indium gallium oxide (amorphous, 2 In per 1 Ga), In atom (bonded to 5 O; 3.93 Å from the defect) at an O vacancy holding one H (charge -1; as H on metal; the missing O was bonded to 2 In and 1 Ga; nearest metals Ga at 1.8 Å, In at 2.0 Å, In at 2.4 Å, In at 3.4 Å and In at 3.5 Å); LAK on r2SCAN geometries (remark: such values missed their lab check, which had only other elements; a learned potential made the glass; it may ionize in a larger cell; metals trap two of the electrons, and in HSE06 such forms are almost never as stable as charge +1; includes a lasting rearrangement of the glass; the sign means little, as η is near 1); quadrupole coupling constant C_Q of ¹¹⁵In: 103 MHz